Calculated properties

We ran MACE-MPA-0 (machine-learned potential) on a neutral Te vacancy (next to 3 Sc) in Sc₂Ge₂Te₅ (space group P3̄m1, No. 164) (36 atoms per supercell, pure elements as reference) (remark: doubtful: it includes the strain energy of another functional's geometry) and found that its defect formation enthalpy ΔH_f is 2.18 eV.
When a neutral Cs vacancy in Cs₂HfF₆ (cesium hexafluorohafnate) (space group P3̄, No. 147) (27 atoms per supercell, pure elements as reference) is calculated with SevenNet-l3i5+D3(BJ) (machine-learned potential), the defect formation enthalpy ΔH_f is 5.21 eV.
When a neutral H vacancy (site 1 of 3) in Ba₂H₆CoO₆ (space group P2₁/c, No. 14) (30 atoms per supercell, pure elements as reference) is calculated with PBE, the defect formation enthalpy ΔH_f is 0.89 eV.
We ran PBE on a neutral Ge-on-Si antisite (next to 4 Ge, 3 Nb, 1 Si and 2 W) in NbWGeSi3 (space group Pm) (24-atom cell, from the pure elements) (remark: doubtful: it includes the strain energy of another functional's geometry) and found that its defect formation enthalpy ΔH_f is 0.57 eV.
When neutral Nb on the Mo site in NbMoB₄ (space group Pmmm, No. 47) (24 atoms per supercell, pure elements as reference) is calculated with PET-OMat-S (machine-learned potential), the defect formation enthalpy ΔH_f is -1.10 eV.
When a neutral Ta vacancy (6-fold site) in TaMoN₂ (space group P3, No. 143) (36 atoms per supercell, pure elements as reference) is calculated with PET-OMAD-S (machine-learned potential), the defect formation enthalpy ΔH_f is 2.25 eV.
We ran PBE on neutral W on the Nb site in NbWS₄ (space group P6̄m2, No. 187) (24 atoms per supercell, pure elements as reference) (remark: doubtful: it includes the strain energy of another functional's geometry) and found that its defect formation enthalpy ΔH_f is 0.40 eV.
We ran WC on a neutral Sr vacancy (14-fold site) in Sr₁₁In₃Al₄ (space group Fm3̄m, No. 225) (36 atoms per supercell, pure elements as reference) (remark: doubtful: it includes the strain energy of another functional's geometry) and found that its defect formation enthalpy ΔH_f is 1.44 eV.
We ran PBE on a neutral S vacancy (next to 2 Mo and 1 W) in a sheet of W₂MoS₆ (27 atoms per supercell, pure elements as reference) and found that its defect formation enthalpy ΔH_f is 2.78 eV.
We ran PET-OMat-S (machine-learned potential) on a neutral Si vacancy in ordered W₀.₅Mo₀.₅Si (space group P6̄m2, No. 187) (36 atoms per supercell, pure elements as reference) and found that its defect formation enthalpy ΔH_f is 2.98 eV.
When neutral C on the Si site (site 1 of 2) in Ge₅Si₂C (space group P3m1, No. 156) (32 atoms per supercell, pure elements as reference) is calculated with LAK (remark: doubtful: it includes the strain energy of another functional's geometry), the defect formation enthalpy ΔH_f is 1.45 eV.
When a neutral N vacancy in Ga3Al2InN3P3 (space group P31m) (36-atom cell, from the pure elements) is calculated with PET-OMAD-S (machine-learned potential), the defect formation enthalpy ΔH_f is 2.30 eV.